First-principles data

SiMe2(NMe2)2 adsorbed on fluorinated bixbyite In2O3(111), with 3.4 bridging F per nm², coverage 0.56 per nm², intact | ωB97M-V//r²SCAN+rVV10 (remark: not checked against measurements; a bond of the surface opens) | E_slab+ads − E_slab − E_ads,free: -1.59 eV
Si2H6 on Si-terminated Mo3Si(110) with 3.0 preadsorbed CO per nm², 1.35 nm² cell | RPBE//rev-vdW-DF2 (remark: the same calculation in rev-vdW-DF2 missed its lab check on clean surfaces; an adsorbate has partly split) | chemisorption or physisorption energy (negative if bound): -0.73 eV | adsorption energy difference from the bare surface (positive if weaker): 0.09 eV
Al(C2H5)3 adsorbed on Al/Co-terminated CoAl(110) precovered with 4.4 CO per nm², 0.91 nm² cell | RPBE//rev-vdW-DF2 (remark: the same calculation in rev-vdW-DF2 missed its lab check on clean surfaces; a bond is so stretched that an adsorbate may be little more than its pieces; a pose with a barely broken bond is lower; an adsorbed state may be short-lived; it may split as it lands) | chemisorption or physisorption energy (negative if bound): 0.69 eV | adsorption energy difference from the bare surface (positive if weaker): 0.94 eV
CO2 adsorbed on bare Ti(0001), coverage 0.84 per nm², intact | r²SCAN+rVV10 (remark: this method missed its lab check; the slab's magnetism is unchecked; the slab's magnetism is probably much exaggerated) | E_slab+ads − E_slab − E_ads,free: -3.72 eV
Mo(CH2CHCH2)Cp(CO)2 adsorbed on Mo(110) precovered with 11.4 O per nm², 1.75 nm² cell | rev-vdW-DF2 (remark: this method missed its lab check on clean surfaces; the layer rearranges into a higher form than its reference, and a lower one may exist; the layer has a lower arrangement that the search missed) | chemisorption or physisorption energy (negative if bound): -1.57 eV
atomic I coadsorbed with 7.8 preadsorbed CO per nm² on Ir(111), 1.03 nm² cell | optB88-vdW//rev-vdW-DF2 (remark: the same calculation in rev-vdW-DF2 missed its lab check on clean surfaces; the layer rearranges into a higher form than its reference, and a lower one may exist) | chemisorption or physisorption energy (negative if bound): -2.63 eV | adsorption energy difference from the bare surface (positive if weaker): 0.39 eV
acetylacetone (enol) adsorbed on bare β-Si3N4(10-10), coverage 0.76 per nm², intact | r²SCAN+rVV10 (remark: not checked against measurements; at best metastable, as a reacted form is lower in r2SCAN+rVV10; a bond of the surface opens) | E_slab+ads − E_slab − E_ads,free: -3.46 eV
W(CO)6 adsorbate on a clean In0.5Ga0.5As(110) substrate, coverage 0.69 per nm², intact | ωB97M-V//r²SCAN+rVV10 (remark: the same calculation in r2SCAN+rVV10 missed its lab check; the alloy is an ordered stand-in) | E_slab+ads − E_slab − E_ads,free: -0.69 eV
MoCl5 on the fluorinated (111) surface of bixbyite Y2O3 carrying 3.1 bridging F atoms per nm², coverage 0.52 per nm², intact | RPBE-D3//r²SCAN+rVV10 (remark: not checked against measurements) | E_slab+ads − E_slab − E_ads,free: -2.76 eV
SiH3Cl on NiSi(111) (Ni/Si termination) precovered by 1,4-diisopropyl-1,4-diazabutadiene at 0.6 per nm², 1.54 nm² cell, iPr-dad: 1,4-diisopropyl-1,4-diazabutadiene | RPBE//rev-vdW-DF2 (remark: the same calculation in rev-vdW-DF2 missed its lab check on clean surfaces; an adsorbed state may be short-lived) | chemisorption or physisorption energy (negative if bound): 0.10 eV
MgCp2 adsorbed on α-cristobalite SiO2(101) with 4.9 F per nm², coverage 0.61 per nm², intact | ωB97M-V//r²SCAN+rVV10 (remark: not checked against measurements) | E_slab+ads − E_slab − E_ads,free: -0.49 eV
Si2Cl6 at Ni-terminated Ni2Si(100) (δ phase, b < a < c axis convention) precovered by 1.9 PF3 per nm², 1.05 nm² cell | optB88-vdW//rev-vdW-DF2 (remark: the same calculation in rev-vdW-DF2 missed its lab check on clean surfaces) | chemisorption or physisorption energy (negative if bound): -1.32 eV | adsorption energy difference from the bare surface (positive if weaker): -0.13 eV
CH3 adsorbed on Al-terminated θ-CuAl2(001) precovered with 2.2 dimethylaminopropoxide groups per square nanometre, 1.83 nm² cell, dmap: 1-dimethylamino-2-propoxide | r²SCAN+rVV10//rev-vdW-DF2 (remark: the same calculation in rev-vdW-DF2 missed its lab check on clean surfaces; the surface itself rearranges) | chemisorption or physisorption energy (negative if bound): -2.03 eV
HI on Co/Si-terminated CoSi(100) with 6.0 preadsorbed I atoms/nm², 1.17 nm² cell | r²SCAN+rVV10//rev-vdW-DF2 (remark: the same calculation in rev-vdW-DF2 missed its lab check on clean surfaces; the slab's lower magnetic state isn't used) | chemisorption or physisorption energy (negative if bound): -0.37 eV
HCOOH adsorbed on Ge(100)-(2×1), with one Cl on each dimer atom, coverage 0.78 per nm², intact | RPBE-D3//r²SCAN+rVV10 (remark: not checked against measurements) | E_slab+ads − E_slab − E_ads,free: -0.31 eV
AlMe2(OiPr) adsorbed on fluorinated rutile SnO2(110), with 4.7 terminal F and 4.7 bridging F per nm², coverage 0.78 per nm², intact | RPBE-D3//r²SCAN+rVV10 (remark: not checked against measurements; the gap nearly closes, so it's sensitive to the cell and method; depends on the slab's thickness; counts from the monomer, though the vapour can be largely dimers; at best metastable, as a reacted form is lower in r2SCAN+rVV10) | E_slab+ads − E_slab − E_ads,free: -1.34 eV
HBr on the P-dimer-terminated InP(100)-(2×2) surface with one H on each dimer, coverage 0.72 per nm², intact | RPBE-D3//r²SCAN+rVV10 (remark: not checked against measurements; at best metastable, as a reacted form is lower in r2SCAN+rVV10) | E_slab+ads − E_slab − E_ads,free: -0.44 eV
AlI3 on Al/Ir-terminated IrAl(110) with 4.9 preadsorbed I atoms/nm², 1.02 nm² cell | rev-vdW-DF2 (remark: this method missed its lab check on clean surfaces) | chemisorption or physisorption energy (negative if bound): -0.95 eV
NF3 on bare h-La2O3(0001), coverage 0.83 per nm², intact | HSE06-D3//r²SCAN+rVV10 (remark: not checked against measurements; at best metastable, as a reacted form is lower in r2SCAN+rVV10) | E_slab+ads − E_slab − E_ads,free: -0.30 eV
CH3CH2NCH2* on Al-terminated Ni2Al3(10-11) | optB88-vdW//rev-vdW-DF2 (remark: the same calculation in rev-vdW-DF2 missed its lab check) | chemisorption or physisorption energy (negative if bound): -2.65 eV | E_form (ref. CH4(g), NH3(g), H2(g)): 0.96 eV
RhCl(PF3)2 adsorbed on Rh(111) precovered with 10.2 O per nm², 1.57 nm² cell | rev-vdW-DF2 (remark: this method missed its lab check on clean surfaces) | chemisorption or physisorption energy (negative if bound): -2.31 eV
GaMe3 adsorbed on hydroxylated monoclinic ZrO2(001), with 7.5 bridging OH per nm², coverage 0.93 per nm², intact | HSE06-D3//r²SCAN+rVV10 (remark: not checked against measurements) | E_slab+ads − E_slab − E_ads,free: -1.21 eV
CoCp(CO)2 adsorbed on bare Ta(110), coverage 0.81 per nm², intact | r²SCAN+rVV10 (remark: this method missed its lab check) | E_slab+ads − E_slab − E_ads,free: -6.80 eV
dicobalt hexacarbonyl tert-butylacetylene adsorbed on hydroxylated β-Ga2O3(010), with 5.8 terminal OH and 5.8 bridging OH per nm², coverage 0.73 per nm², intact | ωB97M-V//r²SCAN+rVV10 (remark: not checked against measurements) | E_slab+ads − E_slab − E_ads,free: -1.00 eV